DFT results

| Formula | Space group | Case | Method | Remark | Mean electron effective mass [m_e] |
|---|---|---|---|---|---|
| In₄SeS₃ | P1 | -1.5% (001) biaxial strain | PBEsol+D3 | - | 0.28 |
| Sn₃SiO₈ | Pmmm | lattice parameters set to Sn₃GeO₈ values | DFT (PBEsol) | - | 0.18 |
| Al₂PAs | P3m1 | +2.4% [0001]/[11̄00] shear strain | r2SCAN meta-GGA | doubtful | 0.36 |
| BaPbHf2O6 | P4/mmm | -1.6% biaxial strain in the (001) plane | DFT (PBEsol) | - | 0.63 |
| Pb₇GeO₈ | Cm | - | rev-vdW-DF2 | - | 0.42 |
| NaZnHCl2 | Pmmm | at 5 GPa | DFT (PBE) | - | 0.74 |
| MgHgS₂ | R3m | - | rev-vdW-DF2 | doubtful: the gap is so narrow that the bands may be inverted | 0.07 |
| Na₄Br₃Cl | Pm3̄m | - | r2SCAN meta-GGA | - | 0.35 |
| NbVO5 | Cm | +1.5% biaxial strain in the (001) plane | DFT (PBEsol) | - | 1.11 |
| HfSnO4 | P4/mmm | - | r2SCAN meta-GGA | - | 0.26 |
| TaNbO₅ | P2/m | -0.75% (001) biaxial strain | DFT (PBEsol) | doubtful | 0.50 |
| Sc₃TaO₇ | C222₁ | +1.6% (010) biaxial strain | DFT (PBE) | - | 1.45 |